Computed values

An O atom (bonded to 3 In at 2.05 to 2.13 Å) in InGaZnO4 (amorphous) (defect-free, melt-quenched sample 6) was studied in r2SCAN with semicore states (remark: such values missed their lab check; a learned potential made the glass), where its NQCC C_Q for ¹⁷O equals 4.41 MHz.